Simulation summary

Mg4Cs8Sb3AsI4 (space group P1)
functional: LDA
mean Sb–neighbor distance (2 nearest neighbors): 2.712 Å